DFT results

LAK on r2SCAN geometries run on amorphous InGaZnO4, O atom (bonded to 1 In, 2 Ga and 1 Zn at 1.86 to 2.17 Å), defect-free, quenched sample 8 (remark: such values missed their lab check; a learned potential made the glass) finished: ¹⁷O QCC (C_Q) = 2.53 MHz